Computed values

At the PBE+D3(BJ) level, a 2D sheet of 1T-HfS₂ (3 layers) shows a directionally averaged hole effective mass (harmonic mean) of 0.264 m₀. According to PBE+D4, AuAgAs₂O₆ (space group C2/c) has a directionally averaged hole effective mass (harmonic mean) of 2.778 m₀. According to PBEsol, SnGeSi2O8 (space group P1) (remark: doubtful) has a directionally averaged hole effective mass (harmonic mean) of 3.339 m₀. In the lab, InTe (tetragonal, I4/mcm) shows a hole mass of 0.26 m_e. At the r²SCAN+D3(BJ) level, InTe (space group R3m) shows a directionally averaged hole effective mass (harmonic mean) of 0.156 m₀. According to r2SCAN, ZrHfMgO₅ (space group Amm2) (remark: doubtful) has a directionally averaged hole effective mass (harmonic mean) of 1.112 m₀. According to PBEsol, Li₂CO₃ (space group P2₁/m) (remark: doubtful) has a directionally averaged hole effective mass (harmonic mean) of 6.187 m₀. According to LDA, a sheet of 2H-WSSe (space group P63mc) (3 layers) has a directionally averaged hole effective mass (harmonic mean) of 1.029 m₀. At the LDA level, As₄S₂Se₂Br₃Cl (space group Pm) (remark: doubtful) shows a directionally averaged hole effective mass (harmonic mean) of 1.653 m₀.